Calculated properties

crystal & space group & theory & remark & net magnetization [Bohr magnetons per atom] \\
\hline
tetragonal strontium yttrium vanadium oxide Sr₃YV₂O₈ & P4mm & r²SCAN & the magnetic order is undecided & 0.01 \\
tetragonal La-Ru-Be compound LaRu₄Be₄ & P4₂/n & r²SCAN & - & 0.00 \\
trigonal Al₂TeO₆ & P3̄1m & r²SCAN & - & 0.00 \\
cubic cesium magnesium antimonide CsMgSb & P2₁3 & r²SCAN & - & 0.00 \\
orthorhombic sodium copper phosphide Na₂CuP & Cmcm & HSE06 & - & 0.00 \\
tetragonal sodium tungsten oxide NaW₂O₆ & P4/mmm & r²SCAN+U & - & 0.00 \\
hexagonal hydrogen & P6₃/mmc & r²SCAN+rVV10 & - & 0.00 \\
hexagonal zirconium nickel arsenide ZrNiAs & P6̄2m & r²SCAN & - & 0.00 \\
orthorhombic sodium magnesium phosphide NaMgP & Pnma & r²SCAN & - & 0.00 \\
orthorhombic PdSeS & Pca2₁ & r²SCAN & - & 0.00 \\
monoclinic MoO(OH) & P2₁ & HSE06 & - & 0.00 \\
monoclinic barium titanium technetium oxide Ba₃Ti₂Tc₂O₁₁ & P2/m & r²SCAN+U & - & 0.00 \\